| formula | case | functional | remark | tensile surface stress along the 2.90 Å in-plane lattice vector (compression negative) [N/m] | diagonal component of the surface stress tensor perpendicular to the 2.90 Å lattice vector (tension taken as positive) [N/m] | magnitude of the shear component of the surface stress along the 2.90 Å axis [N/m] |
|---|---|---|---|---|---|---|
| free-standing θ-Al2O3(001) slab (C2/m) with 4 cation layers | indices based on a 11.8 × 2.9 × 5.6 Å unit cell, bare surfaces | r2SCAN+rVV10 | not checked against measurements; it may have no barrier to the lower form; only metastable | 2.02 | 3.73 | 1.24 |